Compound  Space group  System  Method  Remark  Result
α-cristobalite SiO2(101) with 4.9 single silanols per nm²  -  surface O atom (bonded to Si, and to Hf of the adsorbate; 0.4 Å below the adsorbate-free surface's top heavy atom) beside the adsorbed product of the step O-Hf(NEtMe)3* + O3 → O-Hf(NEtMe)2(NMeCHMe-OOOH)* (earlier: Hf(NEtMe)4 binds at O-H and loses NEtMe as HNEtMe), coverage 0.61 per nm²  PBEsol ΔSCF on r²SCAN+rVV10 geometries  its lab check passed, but had no case like this; the product may have lower forms  core-level O 1s binding energy (from the vacuum level of the adsorbate-free surface, calibrated to one measured line) 536.39 eV; core-level O 1s binding-energy shift (relative to the substrate's own line) -1.55 eV
atomic O adsorbed on Pt(111)  -  -  optB88-vdW//rev-vdW-DF2  the same calculation in rev-vdW-DF2 missed its lab check  formation energy (against H2O(g) and H2(g)) 1.05 eV
Rh  Fm-3m  in biaxial tension in (111), equal strains in the plane, free along its normal  PBEsol  -  mean in-plane true stress (at 0.8% biaxial strain) 4.98 GPa; mean in-plane true stress (at 2% biaxial strain) 11.5 GPa; mean in-plane true stress (at 4% biaxial strain) 20.3 GPa; mean in-plane true stress (at 6% biaxial strain) 26.8 GPa; mean in-plane true stress (at 8% biaxial strain) 31.3 GPa
formation of CH3* and SiF* from SiFCH3* on (021)-oriented C49-TiSi2 with silicon termination (axis convention a < c < b)  -  -  rev-vdW-DF2  not checked against measurements  reaction energy (each species adsorbed separately) -0.43 eV
Si at the (10-13)[1-210] symmetric tilt grain boundary in hcp Ru  -  number of solute atoms per unit GB area = 1.5 nm⁻²  r2SCAN  this method missed its lab check  segregation energy from its most stable site in bulk Ru (negative if bound) (most stable site) -0.70 eV
Si (elemental silicon)  -  substitutional Pt dopant (PtSi), charge +1, spin 1/2, about C3v symmetry, nucleus: Si with 3 Si at 2.35 to 2.38 Å and 1 Pt at 2.36 Å, 3.93 Å from the atom with the most spin, mean of 3 alike  HSE06  -  net spin on the atom (in its Voronoi cell) 0.047 electrons; net p spin on the atom (in its PAW sphere) 0.009 electrons; net d spin on the atom (in its PAW sphere) 0.005 electrons
isolated Au adatom on an unsupported 1T-PtSe2 monolayer  -  -  r²SCAN+rVV10  depends on the cell's size; such values missed their lab check  transition level above valence band (0/-1) 1.29 eV; transition level below conduction band (0/-1) 0.28 eV; transition level relative to the vacuum level (0/-1) -4.66 eV
gas-phase dissociation GaMe3(SMe2)⁻ (in loosely held pieces) → GaMe2(SMe2) + CH3⁻  -  -  ωB97M-V//ωB97X-D3(BJ)  not checked against measurements  dissociation energy at 0 K 3.34 eV
perovskite CaTiO3:La,Ga (2 La_Ca + 2 Ga_Ti per 8 f.u.)  -  one quasi-random cell, stress-free, space group Pm, pseudocubic axes a ≤ b ≤ c, single domain at 0 K and fixed strain  LDA  the same calculation in r2SCAN+rVV10 missed its lab check; the perovskite cell's tilts and polarity may come from its cation order; functionals disagree over twofold along one direction; the cell is polar, so this may be a frozen ferroelectric's response; r2SCAN+rVV10 overestimates undoped CaTiO3's permittivity  mean static permittivity 104; static permittivity along a 114; static permittivity along b 135; static permittivity along c 62.1
the reaction MoO(OH)Br2* → MoOBr2* + OH* on Si-terminated Mo3Si(110)  -  -  RPBE//rev-vdW-DF2  this method puts whole depositions too far uphill  reaction energy (each species adsorbed separately) -0.20 eV
acid hydrolysis of the B–N bond in the SiBN cluster model B(OH)2-NHSiH3 by aqueous H3O⁺  -  3 additional explicit water molecules, 1 M etchant, associative mechanism  LC-ωPBE-D3(BJ)/SMD//B3LYP-D4  this method missed its lab check; the change with temperature is unreliable  log10 of the Eyring rate per bond in s⁻¹ (80 °C, 1 mol/L of etchant) 3.2; log10 of the Eyring rate per bond in s⁻¹ (160 °C, 1 mol/L of etchant) 3.4
RhAl (rhodium aluminide)  Pm-3m  missing Rh atom (VRh)  r²SCAN + dilute-defect thermodynamics  not checked against measurements  effective formation energy at low temperature (stoichiometric crystal) 0.82 eV
gas-phase reaction SeHMe → SeMe + H  -  -  CCSD(T)//PBE0-D3(BJ)  -  bond dissociation enthalpy at 298 K 315.8 kJ/mol
Co-on-Ni substitutional defect at a CsCl-type NiAl Σ5 (310)[001] symmetric tilt CSL boundary  -  number of solute atoms per unit GB area = 3.86 nm⁻²  r2SCAN  the solute's site lies off the boundary plane; the functionals differ on the solute's moment  magnetic moment of the Co solute 0.88 μB
removal of one fluorine atom from an isolated SiF(OSiH3) molecule to leave Si(OSiH3)  -  -  r²SCAN-D4//ωB97X-D3(BJ)  not checked against measurements  bond dissociation energy at 0 K 6.46 eV
4-formula-unit perovskite SrTiO3 cell containing 1 Sc in place of Ti and 1 H on interstitial sites  -  most stable configuration found, fully relaxed, P1 symmetry, pseudocubic a ≤ b ≤ c, clamped single-domain values at 0 K  LDA  the same calculation in r2SCAN+rVV10 missed its lab check; the cell is polar, so this may be a frozen ferroelectric's response; omits the quantum motion that keeps real SrTiO3 non-polar  permittivity between fields of ±1 MV/cm (along b) 90.2; polarization induced by 1 MV/cm (along b, in the stiffer sense) 7.75 μC/cm²; energy density stored at 1 MV/cm (along b, in the stiffer sense) 3.39 J/cm³; polarization induced by 1 MV/cm (along b, in the softer sense) 8.05 μC/cm²; energy density stored at 1 MV/cm (along b, in the softer sense) 3.52 J/cm³
SiH3(NMe2) adsorbed on a free monolayer of h-BN  -  undissociated, 0.74 molecules/nm²  HSE06-D3//r²SCAN+rVV10  not checked against measurements  adsorption energy (negative if bound) -0.47 eV
bare m-HfO2(001) surface  -  Mo atom (bonded to 2 O and 2 Cl, and to 2 O of the surface) of intact adsorbed MoO2Cl2, adsorbed at a surface density of 0.95 × 10¹⁴ per cm²  r²SCAN+rVV10  the surface is metastable, as it has a lower form; partly dissociated, with a bond stretched by over 18%; at best metastable, as a reacted form is lower; a bond of the surface opens  height above the adsorbate-free surface's top heavy atom 1.5 Å
breakdown of CHCHCHC(C)C already adsorbed on Ni/Si-terminated NiSi(111) into CHCHCH* and CCC*  -  -  RPBE//rev-vdW-DF2  not checked against measurements  reaction energy (each species adsorbed separately) -0.59 eV
Ir substituting for one Al atom in the top layer of Al/Sc-terminated Al3Sc(111)  -  -  rev-vdW-DF2  this method missed its lab check on pure metals  substitution energy (Ir taken from solid Ir, Al returned to solid Al) -0.41 eV; segregation energy (from the like site 4.9 Å deep, negative if this site is favored) 0.50 eV
gaseous GaCl3(AsH3)  -  name: (arsine)trichlorogallium  ωB97M-V//ωB97X-D3(BJ)  -  change in the anion's energy on relaxing from the neutral's geometry (the anion is in loosely held pieces) -1.41 eV
L12 Al3Lu  Pm-3m  -  RPBE  not checked against measurements  product ρλ of resistivity and mean free path (constant mean free path) 12.5 ×10⁻¹⁶ Ω m²
amorphous In-Ga-Zn-O (In:Ga:Zn = 1:2:1)  -  O atom (bonded to 1 In, 2 Ga and 1 Zn; 3.19 Å from the defect) at an O vacancy holding one H (charge +1; as H on metal; the missing O was bonded to 1 Ga and 3 Zn; nearest metals Zn at 1.7 Å, Zn at 1.9 Å, Zn at 2.1 Å, Ga at 2.7 Å and In at 3.5 Å)  r2SCAN  such values missed their lab check; a learned potential made the glass  quadrupole coupling C_Q of ¹⁷O 1.47 MHz; field-gradient asymmetry η 0.48
the aqueous cleavage of the Ge-Sn bond of GeH3-SnH3 (a cluster model of GeSn) by HF2⁻  -  3 further explicit waters, etchant at 1 mol/L, direct path with no adduct  ωB97M-V/SMD//B3LYP-D4  this method missed its lab check  Gibbs energy barrier at 25 °C (largest rise from the reactants or any minimum reached first) 123.9 kJ/mol; log10 of the Eyring rate per bond in s⁻¹ (25 °C, 1 mol/L of etchant) -8.9; log10 of the second-order Eyring rate constant per bond in L mol⁻¹ s⁻¹ (25 °C, dilute limit) -8.9
GeAsSe  Pnna  Cl at an interstitial site (Cl_i)  r²SCAN+rVV10  -  distance from the Cl atom to its nearest neighbour, As (charge +1) 2.14 Å; distance from the Cl atom to its nearest neighbour, Ge (charge -1) 2.80 Å
a-MoO3 surface (4.1 OH nm⁻²) representing the native oxide of molybdenum  -  reaction [C4H9O3P]H* + MoO2Cl2 → [C4H9O3P]MoO2Cl* + HCl at a full inhibitor layer of butylphosphonic acid (bound by BuPO3H2 + OH* → PC4H10O3* + H2O; 3.4 per nm²), less one molecule per cell,, 10 Pa gas pressure, 1.46 nm² cell  transition-state theory on rev-vdW-DF2//r²SCAN+rVV10  not checked against measurements; a structure isn't fully relaxed; from a constrained structure, not a true saddle; one patch of a glass that a learned potential made; the reference layer relaxed to a lower form; with estimated vibrations  log10 of the net rate per site in s⁻¹, ignoring competing reactions (250 °C) -2.7; log10 of the net rate per site in s⁻¹, ignoring competing reactions (400 °C) -2.4; log10 of the net rate per site in s⁻¹, ignoring competing reactions (550 °C) -2.1
adsorbed manganese cluster of 5 atoms on graphene  -  most stable configuration found, no reaction with the surface  rev-vdW-DF2  the same calculation in r2SCAN+rVV10 missed its lab check; a cluster changed between flat and heaped in this method; the flat form may be barely stable, or a saddle  binding energy per atom against isolated adatoms (positive if bound) 1.41 eV; energy to detach one atom as an isolated adatom 1.92 eV; binding energy per atom against free atoms (positive if bound) 1.60 eV; energy to split into adsorbed clusters of 3 and 2 atoms 2.62 eV
initially bare TiN(100), then modified (N replaced by 2 O: 2.8 per nm²)  -  recoil ejection of TiO from the surface, kick along the outward normal to the group TiO as a whole, which has 3 Ti-N and 2 Ti-O bonds to the surface and whose Ti lies 1.64 Å below the highest atom, 0.71 nm² cell at 0 K, one trajectory after a recoil of 6.981 eV  r²SCAN molecular dynamics  -  largest displacement in the slab (as the TiO comes clear) 0.23 Å
HfO2:Ba (Pca2₁, 3.12% cation-site substitution, 1.56% of O sites vacant for charge balance)  -  fully relaxed (zero stress), one Hf31BaO63 SQS realization, single ferroelectric domain, Voigt axes 1 ∥ long lattice vector and 3 ∥ P counted from fluorite  LDA  not checked against measurements  elastic constant C44 93 GPa; elastic constant C55 94 GPa; elastic constant C66 129 GPa
an isolated pair of neutral O and Os atoms  -  lowest electronic state found, relative to the separate atoms  scalar-relativistic LDA  not checked against measurements  interaction energy (0.5 Å apart) 891.1 eV; interaction energy (0.6 Å apart) 481.1 eV; interaction energy (0.7 Å apart) 261.0 eV
gaseous W(NH3)  -  name: amminetungsten  ωB97X-D3(BJ)  -  zero-point energy 1.026 eV; lowest harmonic wavenumber 372 cm-1; highest harmonic wavenumber 3551 cm-1
Al (aluminium)  Fm-3m  substitutional Ga dopant (GaAl)  r²SCAN + defect scattering theory  -  residual resistivity in the dilute limit 0.245 μΩ cm per at.%